- Si(111), with one H on each top Si atom, reaction Si-H* + ZrCl4 → Si-ZrCl3* + HCl (ligand exchange on a hydrogen-ended surface), 1.15 nm² cell: HSE06-D3(BJ)//r2SCAN+rVV10 (remark: not checked against measurements) adsorption energy before reaction (negative if bound) -0.59 eV, reaction energy (from the separated reactants to the separated products) 1.08 eV, reaction energy (from the separated reactants to the adsorbed products, before desorption) 0.95 eV, desorption energy of the gaseous product 0.13 eV
- α-cristobalite SiO2(101) with a single-silanol density of 4.9 nm⁻², reaction O-Zr(C5H5)(NMe2)2* + NH2 → O-Zr(C5H5)(NMe2)(NMeCH2)* + NH3 (hydrogen abstraction by a radical; following O-H* + ZrCp(NMe2)3 → O-Zr(C5H5)(NMe2)2* + HNMe2; the grafted Zr is bonded to one O of the surface), 1.63 nm² cell: rev-vdW-DF2//r2SCAN+rVV10 (remark: not checked against measurements; no other adsorption site was searched) adsorption energy before reaction (negative if bound) -0.27 eV